Simulation summary

Formula; Space group; Case; Theory; Remark; Result
orthorhombic TlVF8; Amm2, #38; +2% uniaxial strain along [001], other dimensions held; HSE; -; computed band gap 3.15 eV
GaNbF8; Amm2; on the lattice of InNbF8; rev-vdW-DF2; -; "onset of strong absorption (10 per μm) 4.782 eV; reflectance at 589 nm 7.410 %; refractive index at 589 nm 1.748; extinction coefficient at 589 nm 0.000; refractive index at 193 nm 1.886; extinction coefficient at 193 nm 0.840"
rhombohedral La3Co7Pd2; R-3m, #166; on the lattice of La3Ir7Pd2; r²SCAN; -; net magnetic moment 0.81 μB per atom
tetragonal CsRb2RhO4; I-4m2, #119; -1% uniaxial strain along [001]; HSE; -; "lattice constant a 6.611 Å; lattice constant c 7.691 Å; density 4.650 g/cm³; mean distance to the nearest neighbour 2.270 Å; shortest distance from O to its first shell of neighbours 1.837 Å; longest distance from O to its first shell of neighbours 1.837 Å"
trigonal V2IrNi2Si4; P3m1, #156; +1% uniaxial strain along [0001]; GGA-PBEsol; -; net magnetic moment 0.17 μB per atom
ZrFePb2O6; Fm-3m; on the lattice of TiFePb2O6; TM; -; "density of states within about 0.2 eV of the Fermi level 0.353 states/eV per atom; spin polarisation near the Fermi level -100 %; largest spin moment on one atom 1.557 μB"
orthorhombic ScCuHf2N4; Cmcm, #63; -; r²SCAN; -; computed band gap 0.54 eV
monoclinic CuF3; C2/m, #12; +3% shear strain between [010] and [001]; rev-vdW-DF2; -; "onset of strong absorption (10 per μm) 1.630 eV; reflectance at 589 nm 23.70 %; refractive index at 589 nm 2.598; extinction coefficient at 589 nm 0.821; refractive index at 193 nm 1.045; extinction coefficient at 193 nm 0.000"
orthorhombic CSe2; Pna21, #33; -; GW (G0W0@HSE06); -; computed smallest direct gap 4.457 eV
tetragonal Sr4Ga2C; I41/amd, #141; -; SevenNet-l3i5 (machine-learned potential); -; volume 30.6 Å³ per atom
TiCoSi; P-62m; -3% biaxial strain in the (10-10) plane; TM; -; computed band gap 0.00 eV
L12 FePd3; -; -; HSE; -; volume 14.5 Å³ per atom
monoclinic C5H8Cl8V2O5; P21/c, #14; -; r2SCAN+D3(BJ)-ATM; -; hole mass (harmonic mean over directions) 5.396 m_e
tetragonal ordered Sn0.5Ge0.5O2; I-4, #82; -; vdW-DF2; -; formation energy -1.55 eV per atom
tetragonal Rb3NbO4; I-42m, #121; +4.5% biaxial strain in the (100) plane, other dimensions held; GW (G0W0@PBEsol); -; computed band gap 4.81 eV
monoclinic Zr2Ti3Ge4; P21/c, #14; at 4 GPa; GGA-PBEsol; -; computed band gap 0.00 eV
tetragonal MnPtPd2; P4/mmm, #123; -; GGA-PBEsol; -; formation energy -0.23 eV per atom
TiRh; P4/mmm; +1% biaxial strain in the (001) plane; r2SCAN+rVV10; doubtful; energy relative to the unstrained cell 1.786 meV/atom
trigonal HgSnGaF6; P3, #143; -; rev-vdW-DF2; -; volume 14.6 Å³ per atom
orthorhombic Co2Cu7Sn3; Imm2, #44; -; MACE-MPA-0 (machine-learned potential); -; "shear modulus (Hill average) 41.47 GPa; Young's modulus (Hill average) 112.1 GPa; Poisson's ratio (Hill average) 0.352; longitudinal speed of sound in a polycrystal 4.456 km/s; transverse speed of sound in a polycrystal 2.131 km/s; elastic Debye temperature 296.6 K"
orthorhombic Sc4PSeS2; Imma, #74; Imma order with 46% unlike pairs; PET-OMat-S (machine-learned potential); -; energy relative to the P2/m order 0.864 meV/atom
monoclinic Zr2Pt3SSe9; Cm, #8; -; r2SCAN+D3(BJ); -; formation energy -0.87 eV per atom
trigonal HfSn4S8Se2; P3m1, #156; -; GW (G0W0@HSE06); -; computed smallest direct gap 2.321 eV
In4GaAlN3As3; Cm; at 15 GPa; HSE; doubtful: the cell's symmetry or starting geometry may have kept it from a lower structure; density of states within about 0.4 eV of the Fermi level 0.094 states/eV per atom